DFT results

Within transition-state theory on r²SCAN+rVV10, the reaction HfCl4 → HfCl3* + Cl* at a full inhibitor layer of FC6H4NH2 (bound by FC6H4NH2 + OH* → C6H5NF* + H2O; 3.3 per nm²) on a-HfO2 with an OH site density of 6.7 sites/nm² (1.19 nm² supercell, gas pressure 10 Pa) (remark: not checked against measurements; from a constrained structure, not a true saddle; one patch of a glass that a learned potential made; the top may be a constrained point on the way into the layer; the top of the way in, as none of the reaction's own was located; with estimated vibrations) is found to have a log10 of the forward prefactor in s⁻¹ at 250 °C, with the adsorbed state as the initial state of 13.5 and a decadic logarithm of the rate coefficient in s⁻¹ for reaction out of the adsorbed state at 250 °C of 4.4.